compound & space group & theory & remark & result \\
\hline
Pd$_5$NiMn$_2$ & Cmmm, #65 & r2SCAN meta-GGA & - & highest magnetic moment on any atom 4.09 μ_B; net magnetization 1.06 T; absolute value of the spin polarization at E$_F$ 58 %; energy of the lowest non-ferromagnetic order relative to the ferromagnetic state 68 meV per magnetic atom \\
V2MoO7 & Pa-3 & r2SCAN meta-GGA & - & highest magnetic moment on any atom 0.66 μ_B; net magnetization 0.00 T; absolute value of the spin polarization at E$_F$ 0.00 %; energy of the lowest non-ferromagnetic order relative to the ferromagnetic state -21 meV per magnetic atom \\
Co3Ir2 & C2/m & r2SCAN meta-GGA & - & highest magnetic moment on any atom 2.09 μ_B; net magnetization 1.31 T; absolute value of the spin polarization at E$_F$ 49 %; energy of the lowest non-ferromagnetic order relative to the ferromagnetic state 27 meV per magnetic atom \\
Re$_2$Mn$_4$Fe$_8$Si$_4$Bi$_5$ & Cmmm, #65 & r2SCAN meta-GGA & - & highest magnetic moment on any atom 3.41 μ_B; net magnetization 1.10 T; absolute value of the spin polarization at E$_F$ 30 %; energy of the lowest non-ferromagnetic order relative to the ferromagnetic state 30 meV per magnetic atom \\
Sr$_{11}$NaB$_4$N$_{12}$ & P4/mmm, #123 & r2SCAN meta-GGA & the magnetic order is undecided & highest magnetic moment on any atom 0.25 μ_B; net magnetization 0.02 T; absolute value of the spin polarization at E$_F$ 99 %; energy of the lowest non-ferromagnetic order relative to the ferromagnetic state 0.0 meV per magnetic atom \\
Bi$_3$Ca$_5$ & P6$_3$/mcm, #193 & r²SCAN+rVV10 & - & highest magnetic moment on any atom 0.07 μ_B; net magnetization 0.04 T; absolute value of the spin polarization at E$_F$ 19 % \\
IrNiSr$_2$ & R3m, #160 & r²SCAN+rVV10 & the magnetic order is undecided & highest magnetic moment on any atom 0.23 μ_B; net magnetization 0.00 T; absolute value of the spin polarization at E$_F$ 0.00 %; energy of the lowest non-ferromagnetic order relative to the ferromagnetic state 0.0 meV per magnetic atom \\
AlNiCu$_2$S$_4$ & P$\bar{4}$2m, #111 & r2SCAN meta-GGA & the magnetic order is undecided & highest magnetic moment on any atom 1.24 μ_B; net magnetization 0.00 T; absolute value of the spin polarization at E$_F$ 0.00 % \\
Sn$_4$Co$_7$Zr$_4$ & I$\bar{4}$2m, #121 & r2SCAN meta-GGA & the magnetic order is undecided & highest magnetic moment on any atom 1.40 μ_B; net magnetization 0.32 T; absolute value of the spin polarization at E$_F$ 0.00 %; energy of the lowest non-ferromagnetic order relative to the ferromagnetic state 1 meV per magnetic atom \\
MoCr2C2 & Pnma & r2SCAN meta-GGA & - & highest magnetic moment on any atom 1.29 μ_B; net magnetization 0.00 T; absolute value of the spin polarization at E$_F$ 0.00 %; energy of the lowest non-ferromagnetic order relative to the ferromagnetic state -10 meV per magnetic atom \\
Mn(SeO3)(SeO4) & P-3 & r²SCAN+U+rVV10 & - & highest magnetic moment on any atom 2.62 μ_B; net magnetization 0.00 T; energy of the lowest non-ferromagnetic order relative to the ferromagnetic state -6 meV per magnetic atom \\
CdPt$_2$Ti & Pmma, #51 & r2SCAN meta-GGA & the magnetic order is undecided & highest magnetic moment on any atom 0.38 μ_B; net magnetization 0.00 T; absolute value of the spin polarization at E$_F$ 0.00 %; energy of the lowest non-ferromagnetic order relative to the ferromagnetic state -1 meV per magnetic atom \\